Calculated properties

1. alpha-Al2O3 (space group R-3c), Pt on Al's site, in its lowest form at each charge: DD-r²SCAN (remark: not checked against measurements) defect relaxation volume in charge state -1 at E$_F$ = E$_{VBM}$ 12.4 Å³, ΔV$_{rel}$ (q = -1, E$_F$ = E$_C$) 4.4 Å³
2. reactant complex of the gas-phase oxidative addition IrCp + CH3CH2I → Ir(C2H5)CpI, in the S = 1 spin state: ωB97M-V//ωB97X-D3(BJ) (remark: not checked against measurements; strong spin-orbit coupling is left out) 298 K enthalpy referenced to the isolated reactants -143.9 kJ mol⁻¹
3. amorphous In-Ga-Zn oxide (In:Ga:Zn = 1:1:2), O atom (neighbours Zn at 1.92 Å (which has 4 O), Zn at 1.97 Å (4 O), Zn at 2.01 Å (4 O), In at 2.29 Å (6 O)), defect-free, quenched sample 6, 1 eV broadening, energy scale calibrated to ZnO's measured peak: r²SCAN with a full core hole (remark: such values missed their lab check; a learned potential made the glass) oxygen K-edge photoabsorption onset (defined by σ reaching 0.25 Mb) 531.93 eV, center of gravity of the O K-edge absorption from 528 to 548 eV 538.72 eV, photon energy of the 1st of 3 absorption maxima at the oxygen K edge 534.3 eV, photon energy of O K-edge absorption peak 2 of 3 537.3 eV, energy position of peak 3 of 3 in the O K-edge absorption spectrum 543.6 eV
4. CH$_3$CH$_2$OH* → CH$_2$CH$_2$OH* + H* on Rh(111) precovered with 9.9 F/nm², periodic surface cell of 1.01 square nanometres: RPBE//rev-vdW-DF2 (remark: any barrier to entering the layer is left out) TS energy vs. gas-phase reactant 0.68 eV
5. HfZrO$_4$ (space group Pc, No. 7), manganese substituting for hafnium (MnHf), polar orthorhombic phase, Hf and Zr in alternate (001) planes, charge -1, spin 2, about C1 symmetry, nucleus: O with 1 Hf at 2.04 Å and 2 Zr at 2.04 to 2.14 Å, 2.71 Å from the atom with the most spin: PBEsol on HSE06 geometries isotropic ¹⁷O hyperfine constant A$_{iso}$ -3.17 MHz, electron–nuclear dipolar coupling constant T for ¹⁷O (A∥ = A$_{iso}$ + 2T) -0.95 MHz, ¹⁷O quadrupole coupling constant 0.88 MHz, net unpaired spin inside the atomic Voronoi polyhedron 0.019 electrons
6. MoN (space group Pnma, No. 62), vanadium hopping between interstitial positions, cell edges ordered b < c < a: PBEsol on r²SCAN geometries (remark: not checked against measurements; the perfect host can distort, which makes this less sure) E$_m$ along [010] 3.10 eV, migration barrier within the (001) plane 3.29 eV, activation energy for migration in three dimensions 3.53 eV, dissolution energy of V at the rate-limiting saddle point (reference: bulk vanadium) 7.85 eV
7. anatase TiO$_2$, nickel substituting for titanium (NiTi), charge +1, spin 1/2, about Cs symmetry, nucleus: O with 1 Ni at 1.84 Å and 2 Ti at 1.95 to 1.97 Å, 3.65 Å from the atom with the most spin: r²SCAN on HSE06 geometries (remark: a lower, rearranged state exists; in a test radical the isotropic part was over 25% off the all-electron value) isotropic ¹⁷O hyperfine constant A$_{iso}$ 6.27 MHz, electron–nuclear dipolar coupling constant T for ¹⁷O (A∥ = A$_{iso}$ + 2T) 3.36 MHz
8. a single In adatom on monolayer WSe2: HSE06//r²SCAN+rVV10 (remark: the same calculation in r2SCAN+rVV10 missed its lab check on barriers) lowest hopping diffusion barrier 0.067 eV